Calculated properties

At the mTASK level, Cs2Rb2BeAsP (space group R3m) (+1.5% biaxial strain in the (0001) plane) shows a calculated band gap of 3.8 eV.
At the HSE level, GaAl2P2As (space group P3m1) shows a calculated band gap of 2.1 eV.
According to MN12-SX, KTlTeSe4 (space group Cm) (+2.4% biaxial strain in the (001) plane) has a calculated band gap of 1.6 eV.
At the GW (G₀W₀@HSE06) level, B4P3N (space group Imm2) shows a calculated band gap of 1.1 eV.